DFT results

r²SCAN ΔSCF on r²SCAN+rVV10 geometries run on uncovered (111) face of rhodium, surface Rh atom (bonded to 9 Rh, and to 2 C of the adsorbate; 0.2 Å above the adsorbate-free surface's top heavy atom) beside intact adsorbed acetylacetone (enol), surface coverage 1.01 nm⁻² (remark: its lab check passed, but had no case like this) finished: binding energy of the Rh 3d5/2 photoemission line (zero at the Fermi level, calibrated using one measured line) = 307.21 eV, XPS chemical shift of Rh 3d5/2 from the substrate component = -0.01 eV, Rh 3d5/2 CLS in the initial-state approximation, relative to the substrate peak = -0.31 eV, screening component of the substrate-referenced rhodium 3d5/2 binding-energy shift = 0.30 eV